Simulation summary

Compound; System; Functional; Remark; Result
aqueous [Ir(NH3)(H2O)5]⁴⁺; octahedral, doublet; B3LYP-D4/C-PCM with no outer waters; -; "bond length from Ir to ammonia 2.061 Å; shortest bond length from Ir to water 1.982 Å; longest bond length from Ir to water 2.090 Å"
substitutional Cl on the Al site at the Σ5(310)[001] symmetric tilt grain boundary of CsCl-type NiAl; 1.29 solute atoms per nm²; GGA-PBEsol; not checked against measurements; segregation energy from the same sort of site in bulk NiAl (negative if bound) (most stable site) -1.84 eV
tetragonal (P42/nmc) ZrO2 doped with 12.5 at.% Ce (cation basis); stress-free, one quasi-random Zr28Ce4O64 cell; DFT-LDA; the same calculation in r2SCAN+rVV10 missed its lab check; "mean static permittivity (at fixed strain) 37.5; lowest principal static permittivity (at fixed strain) 24.2; middle principal static permittivity (at fixed strain) 41.4; highest principal static permittivity (at fixed strain) 46.7"
H transfer from adsorbed CH2OH to the Si/Ti-terminated C54-TiSi2(131) surface (unit cell with a < b < c) to give HCHO* and H*; -; optB88-vdW//rev-vdW-DF2; the same calculation in rev-vdW-DF2 missed its lab check; activation barrier from the adsorbed reactant 0.51 eV